non-crystalline In–Ga–Zn oxide with [In]:[Ga]:[Zn] = 10:1:1, In atom (bonded to 5 O; 3.13 Å from the defect) at interstitial H (charge -1; as H on metal; nearest metals Zn at 1.9 Å, Ga at 2.0 Å, In at 2.1 Å, In at 3.1 Å and In at 3.1 Å)
functional: LAK on r2SCAN geometries
remark: such values missed their lab check, which had only other elements; a learned potential made the glass; usually not the lowest form at this charge
nuclear quadrupole interaction constant C_Q(¹¹⁵In): -363 MHz

clean GaN(10-10) surface, ordered monolayer of the thiol C6H6S (R-SH → RS* + H*, R = phenyl, H* on a surface anion), areal density 4.06 nm⁻², 2-molecule supercell
functional: rev-vdW-DF2
mean molecule–substrate bond count: 1.5 per molecule
average S–Ga bond length (molecule–surface): 2.42 angstrom

water attack on cluster-modeled SiGe (Ge(SiH3)3-OH) with Ge-O bond rupture in aqueous solution, 3 additional explicit water molecules, pure water, direct pathway without an adduct
functional: r2SCAN-D4/SMD//B3LYP-D4
remark: this method missed its lab check
G(reactant complex) − G(separated reactants) at 25 °C: 10.5 kJ/mol
free-energy barrier from the separated reactants for forming one Ge–O bond and cleaving another Ge–O bond with 4 hydrogen transfers at 25 °C: 98.3 kJ/mol
G_rel of the product complex (25 °C, reference: infinitely separated reactants): 8.2 kJ/mol

ordered Hf0.5Zr0.5O2 (space group No. 65), Se_O, occupying the 4j lattice site, whose first shell has 2 hafnium and 1 zirconium atoms at 2.10 Å on average, under growth best suited to forming it, with element-referenced chemical potentials of -0.21 eV (selenium) and -3.46 eV (oxygen)
functional: r2SCAN with HSE06 band edges
remark: the host itself is unstable; the chemical potentials are unsure; not checked against measurements
energy of formation for net charge +4 with the electron chemical potential at the VBM: -5.31 eV
energy of formation for net charge +3 with the electron chemical potential at the VBM: -2.31 eV
energy of formation for net charge +2 with the electron chemical potential at the VBM: -0.66 eV
energy of formation for net charge +1 with the electron chemical potential at the VBM: 1.10 eV
energy of formation for net charge 0 with the electron chemical potential at the VBM: 2.77 eV
ΔHf (EF = E_VBM + Eg/2): 2.77 eV

amorphous In-Ga-Zn oxide (In:Ga:Zn = 3:1:2), O atom (bonded to 3 In and 1 Ga; 3.69 Å from the defect) at interstitial H (charge -1; as a hydroxyl; nearest metals Ga at 2.6 Å, In at 2.7 Å, In at 2.7 Å, Zn at 2.8 Å and Zn at 2.8 Å)
functional: DFT-r2SCAN
remark: such values missed their lab check; a learned potential made the glass; metals trap two of the electrons, and in HSE06 such forms are almost never as stable as charge +1; includes a lasting rearrangement of the glass
¹⁷O quadrupole coupling C_Q (eQV_zz/h): 2.47 MHz
electric field gradient asymmetry parameter: 0.42

hydroxylated anatase TiO2(001), with 4.7 terminal OH per nm², O atom (bonded to C, and to Ti of the surface) of intact adsorbed MeCHO, coverage 0.78 per nm²
functional: r2SCAN+rVV10
remark: the real surface's full reconstruction is left out; at best metastable, as a reacted form is lower
length of the O–C bond: 1.22 angstrom
r(O_ads–Ti_surf): 2.30 angstrom
Δz above the uppermost heavy atom of the adsorbate-free surface: 0.5 angstrom

amorphous HfO2, one triplet O2 molecule, at one cell's bottleneck, centred 1.52 Å from the nearest atom of the undisturbed glass, closest contact O to O 2.11 Å
functional: transition-state theory on r2SCAN+rVV10
remark: not checked against measurements; a learned potential made the glass; bonds of the glass change; the search can miss sites where the gas takes an electron or reacts; for the intact gas, which may also react with the glass; the gas only turns or shifts at the saddle; the gas is partly an ion, which semilocal DFT favours; some of the gas's spin passes to the glass; a lower path may be missing; uncertain by an order of magnitude or more; a real film may be far more permeable
log₁₀ gas permeability in mol·m/(m²·s·Pa), that cell, dilute limit, 25 °C: -79.9
log₁₀ gas permeability in mol·m/(m²·s·Pa), that cell, dilute limit, 200 °C: -56.1
log₁₀ gas permeability in mol·m/(m²·s·Pa), that cell, dilute limit, 400 °C: -44.0

thermal atomic layer deposition of rhodium on Rh(211) with Rh(EtCp)(chd) as the precursor and NH3 as the co-reactant, doses: 10 Pa for 2 s then 100 Pa for 10 s, with 5 s purges, chd: 1,3-cyclohexadiene
functional: a mean-field microkinetic model on optB88-vdW//rev-vdW-DF2 (worse than guessing on published processes)
remark: this model missed its lab check; every site acts as a step edge in the model; the precursor already loosens a ligand as it lands; the model has no sink for the precursor's carbon, so any that stays limits growth; no growth of Rh, with solid C favoured; that may be false, as this functional puts deposition too far uphill
net Rh GPC at 100 °C: 0.00 atoms/nm²
net Rh GPC at 200 °C: 0.00 atoms/nm²

zinc blende GaAs, S_As-N_As pair, charge +1, atom: Ga with 1 N at 2.03 Å, 2 As at 2.48 Å and 1 S at 2.62 Å, 2.0 Å from the defect
functional: HSE06 ΔSCF on r2SCAN geometries
remark: such values missed their lab check, which had only other elements; one k-point can split like atoms by about 0.3 eV
Ga 2p XPS chemical shift relative to the defect-free host: 0.97 eV

β-Si3N4(0001) with 6.0 NH2 and 6.0 NH per nm², band of the antisymmetric Si-N stretch of NH bonded to two Si (the lower in wavenumber of 2 such; one mode per cell) at the reacting site after the step N-H* + Si(nPr)Cl3 → N-Si(nPr)Cl2* + HCl, 1.5 nm² cell
functional: DFT-PBEsol
remark: not checked against measurements; the product may have lower forms; less sure, as it couples to atoms that were held
out-of-plane IR intensity per cell: 0.0 km/mol

alpha-quartz SiO2 (space group P3221), S on O's site next to interstitial F, in its lowest form at each charge
functional: DD-r2SCAN
remark: not checked against measurements
trace of the relaxation volume tensor for q = -1, EF at the VBM: 43.4 Å^3
Ω_rel for q = -1 with EF at the conduction-band minimum: 22.8 Å^3
rate of change of the formation energy with equibiaxial tensile strain in (001), charge -1, Fermi level at the top of the valence band: -186 meV/%
strain derivative of the defect formation energy for uniaxial stress along [100] (tensile strain positive), charge state -1, EF at the VBM, minimum over defect orientations: -108 meV/%
max ∂E_form/∂ε for [100] uniaxial stress, tension positive, maximum taken over orientations, charge state q = -1, εF = VBM: -43 meV/%

clean amorphous Al2O3 surface, surface Al atom (bonded to 4 O; 2.4 Å below the adsorbate-free surface's top heavy atom) beside reacted ZnEt2 (split into C2H5Zn (on O) and C2H5 (on Al)), surface coverage 0.90 nm⁻²
functional: HSE06 ΔSCF on r2SCAN+rVV10 geometries
remark: its lab check passed, but had no case like this; one small patch, and a learned potential made the glass; its calibration, in a metal, may not carry over; other products may be lower
Al 2p3/2 binding energy (referenced to the vacuum level of the adsorbate-free surface, calibrated to one measured line): 80.36 eV